DFT results

[r2SCAN] hexagonal K₂HfH₆ (potassium hafnium hydride) [#189], (101̄0)-oriented surface, d_slab = 10.9 Å: surface formation energy = 0.5 J/m^2
[r2SCAN] Zr2Ni7 [C2/m], (001) surface, 17.9 Å film: surface formation energy = 2.4 J/m^2